Computed values

magnesium aluminum fluoride Mg16Al12F (Cm, #8)
functional: r²SCAN
N(E_F): 0.31 per eV per atom